DFT results

According to r2SCAN+rVV10, La<sub>2</sub>SnS<sub>5</sub> (Pbam, no. 55) has a crystal density of 5.14 g/cm³, a ΔE vs. competing phases of -30 meV/atom and an atomisation energy per atom of 5.24 eV per atom.
According to r²SCAN, YCuS<sub>2</sub> (Pnma, no. 62) has a crystal density of 4.34 g/cm³, a ΔE vs. competing phases of -8 meV/atom and an atomisation energy per atom of 5.08 eV per atom.
At the r²SCAN level, Mg<sub>2</sub>Sn<sub>3</sub>O<sub>8</sub> (P6<sub>3</sub>mc, no. 186) shows a crystal density of 5.61 g/cm³, a ΔE vs. competing phases of 67 meV/atom and an atomisation energy per atom of 4.91 eV per atom.
At the r²SCAN level, AgCu<sub>2</sub>PS<sub>4</sub> (Pmn2<sub>1</sub>, no. 31) shows a crystal density of 4.43 g/cm³, a ΔE vs. competing phases of -2 meV/atom and an atomisation energy per atom of 3.57 eV per atom.
At the r²SCAN level, Sc<sub>8</sub>C<sub>2</sub>N<sub>3</sub> (C2/m, no. 12) shows a crystal density of 3.66 g/cm³, a ΔE vs. competing phases of 153 meV/atom, an atomisation energy per atom of 5.89 eV per atom and a DOS at the Fermi level of 0.42 per eV per atom.
According to r²SCAN, ScNiIn (Pmma, no. 51) has a crystal density of 6.81 g/cm³, a ΔE vs. competing phases of 1 meV/atom, an atomisation energy per atom of 4.21 eV per atom and a DOS at the Fermi level of 0.72 per eV per atom.
At the r²SCAN level, HfPd<sub>6</sub>Sn (Fm-3m, no. 225) shows a crystal density of 12.24 g/cm³, a ΔE vs. competing phases of 33 meV/atom, an atomisation energy per atom of 4.94 eV per atom and a DOS at the Fermi level of 0.18 per eV per atom.
According to r2SCAN+rVV10, Ho<sub>4</sub>GaSe<sub>3</sub> (Pm-3m, no. 221) has a crystal density of 8.60 g/cm³, a ΔE vs. competing phases of 3 meV/atom and a DOS at the Fermi level of 0.25 per eV per atom.
According to r²SCAN, CuAl3P2Se2 (P-4m2) has a crystal density of 3.60 g/cm³, a ΔE vs. competing phases of 6 meV/atom and an atomisation energy per atom of 4.06 eV per atom.
At the r2SCAN+rVV10 level, ordered Cd<sub>0.25</sub>Zn<sub>0.75</sub>S (P-43m, no. 215) shows a crystal density of 4.39 g/cm³, a ΔE vs. competing phases of 17 meV/atom and an atomisation energy per atom of 3.24 eV per atom.
At the r2SCAN+D4 level, C<sub>14</sub>Cl<sub>2</sub>F<sub>8</sub> (P2<sub>1</sub>/c, no. 14) shows a crystal density of 2.20 g/cm³ and a ΔE vs. competing phases of 296 meV/atom.
At the r²SCAN level, Ba<sub>3</sub>Ir(CN)<sub>3</sub> (P6<sub>3</sub>/m, no. 176) shows a crystal density of 5.26 g/cm³, a ΔE vs. competing phases of -126 meV/atom and an atomisation energy per atom of 5.82 eV per atom.